| compound | system | method | remark | density of states at the Fermi level in cation plane 1 [per eV per cation] | density of states at the Fermi level in cation plane 2 [per eV per cation] | density of states at the Fermi level in cation plane 3 [per eV per cation] | density of states at the Fermi level in cation plane 4 [per eV per cation] | density of states at the Fermi level in cation plane 5 [per eV per cation] | density of states at the Fermi level in cation plane 6 [per eV per cation] |
|---|---|---|---|---|---|---|---|---|---|
| wurtzite Al₀.₈₆Sc₀.₁₄N(0001) capacitor with short-circuited Ir(111) electrodes | 8 cation planes thick, ordered alloy with zigzag chains of the rarer cation, fcc Ir strained to fit the film, abrupt single-domain model, planes counted from the interface that the polarization points away from | r2SCAN+rVV10 | not checked against measurements | 0.022 | 0.0018 | 0.00029 | 4.3e-05 | 0.00011 | 0.00061 |
| a shorted capacitor of polar (Pca21) Hf0.5Zr0.5O2 (111) between Pt(111) electrodes | 6 cation planes thick, ordered alloy, fcc Pt strained to fit the film, abrupt single-domain model, polarization counted from cubic fluorite, polarized from bottom to top, with one O vacancy just above cation plane 1 from the bottom (by its place in the cubic fluorite), on a site that is threefold in the bulk, one per 45 Å², neutral cell, planes counted from the interface that the polarization points away from | r2SCAN+rVV10 | not checked against measurements; an electrode reconstructed; the vacancy moved to another sort of site, and these values are for that one | 0.037 | 0.0023 | 0.00013 | 0.00015 | 0.0024 | 0.042 |
| a shorted capacitor of polar (Pca21) HfO2 (001) between Si-ended MoSi2(001) electrodes | 8 cation planes thick, tetragonal MoSi2 strained to fit the film, abrupt single-domain model, polarization counted from cubic fluorite, polarized from bottom to top, with one O moved from the film's outermost layer into the electrode at the top interface, one per 52 Å², neutral cell, planes counted from the interface that the polarization points away from | r2SCAN+rVV10 | not checked against measurements | 0.096 | 0.0036 | 0.00026 | 2.3e-05 | 3.9e-05 | 0.00057 |
| a shorted capacitor of polar (Pca21) Hf0.5Zr0.5O2 (111) between Ru(0001) electrodes | 6 cation planes thick, ordered alloy, hcp Ru strained to fit the film, abrupt single-domain model, polarization counted from cubic fluorite, with Hf in place of all the outermost cations at its top interface, polarized away from the top interface, planes counted from the interface that the polarization points away from | r2SCAN+rVV10 | not checked against measurements | 0.12 | 0.0055 | 0.00028 | 0.00036 | 0.0065 | 0.13 |
| a shorted capacitor of tetragonal (P4mm) PbZr0.5Ti0.5O3 (001) between Rh-ended RhAl(001) electrodes | 17 cation planes thick, ending in (Zr,Ti)O2, ordered alloy, CsCl-type RhAl strained to fit the film, abrupt single-domain model, planes counted from the interface that the polarization points away from | r2SCAN+rVV10 | not checked against measurements; the electrode is strained by up to 5.2% | 0.039 | 0.0031 | 0.0014 | 8.8e-05 | 3.9e-05 | 3e-06 |
| a shorted capacitor of tetragonal (P4mm) KNbO3 (001) between VN(001) electrodes | 16 cation planes thick, ending in NbO2 below and KO above, rock-salt VN strained to fit the film, started as one domain, polarized toward the top interface, polarity named as it started, planes counted from the interface that the polarization points away from | r2SCAN+rVV10 | not checked against measurements; the film split into two opposed domains, so its polarization and field are only means | 0.17 | 0.0039 | 0.55 | 0.0074 | 0.62 | 0.010 |
| (0001)-oriented wurtzite Zn₀.₆₇Mg₀.₃₃O between short-circuited aluminum-terminated RhAl(001) electrodes | 8 cation planes thick, ordered alloy with zigzag chains of the rarer cation, CsCl-type RhAl strained to fit the film, single domain, planes counted from the interface that the polarization points away from | r2SCAN+rVV10 | not checked against measurements; the electrode is strained by up to 5.8%; an interface reacted | 0.010 | 0.0071 | 0.0065 | 0.0048 | 0.0030 | 0.0023 |
| (001)-oriented polar orthorhombic Hf₀.₅Zr₀.₅O₂ (space group Pca2_1) between short-circuited (110)-oriented tungsten electrodes | 8 cation planes thick, ordered alloy, bcc W strained to fit the film, abrupt single-domain model, polarization counted from cubic fluorite, with Hf in place of all the outermost cations at its top interface, polarized toward the top interface, planes counted from the interface that the polarization points away from | r2SCAN+rVV10 | not checked against measurements | 0.10 | 0.0053 | 0.00028 | 2.4e-05 | 5.4e-05 | 0.00066 |
| orthorhombic (Pca2_1) Hf₀.₅Zr₀.₅O₂(001) ferroelectric capacitor with Ti-terminated TiC(111) electrodes at zero bias | 8 cation planes thick, ordered alloy, rock-salt TiC strained to fit the film, abrupt single-domain model, polarization counted from cubic fluorite, polarized from bottom to top, with one O moved from the film's outermost layer into the electrode at the bottom interface, one per 79 Å², neutral cell, planes counted from the interface that the polarization points away from | r2SCAN+rVV10 | not checked against measurements; an electrode reconstructed; the defect may be spread over several sites; the film became distorted at an interface | 0.17 | 0.012 | 0.0014 | 0.00032 | 0.0013 | 0.017 |
| a shorted capacitor of polar (Pca21) HfO2 (001) between W(110) electrodes | 8 cation planes thick, bcc W strained to fit the film, abrupt single-domain model, polarization counted from cubic fluorite, with 1 O removed for each outermost cation at its top interface, polarized away from the top interface, planes counted from the interface that the polarization points away from | r2SCAN+rVV10 | not checked against measurements | 0.38 | 0.015 | 0.0012 | 9.2e-05 | 5.6e-05 | 0.00061 |
| orthorhombic (Pca2_1) Hf₀.₅Zr₀.₅O₂(001) ferroelectric capacitor with O-terminated RuO₂(100) electrodes at zero bias | 8 cation planes thick, ordered alloy, rutile RuO2 strained to fit the film, abrupt single-domain model, polarization counted from cubic fluorite, with 1/2 O removed and 1/2 N added for each outermost cation at its top interface, polarized away from the top interface, planes counted from the interface that the polarization points away from | r2SCAN+rVV10 | not checked against measurements; an electrode reconstructed | 0.039 | 0.0019 | 0.00015 | 1.1e-05 | 1.1e-05 | 0.00014 |
| a shorted capacitor of tetragonal (P4mm) KNbO3 (001) between SrO-ended SrNbO3(001) electrodes | 17 cation planes thick, ending in NbO2, cubic perovskite SrNbO3 strained to fit the film, started as one domain, polarity named as it started, planes counted from the interface that the polarization points away from | r2SCAN+rVV10 | not checked against measurements; the film split into two opposed domains, so its polarization and field are only means | 0.24 | 0.0060 | 0.53 | 0.0061 | 0.40 | 0.0057 |
| (001)-oriented polar orthorhombic Hf₀.₅Zr₀.₅O₂ (space group Pca2_1) between short-circuited (110)-oriented molybdenum electrodes | 8 cation planes thick, ordered alloy, bcc Mo strained to fit the film, single domain, polarization counted from cubic fluorite, with In in place of all the outermost cations and 1/2 O removed for each outermost cation at its top interface, polarized toward the top interface, planes counted from the interface that the polarization points away from | r2SCAN+rVV10 | not checked against measurements; an interface reacted | 0.084 | 0.0044 | 0.00023 | 1.8e-05 | 4.8e-05 | 0.00056 |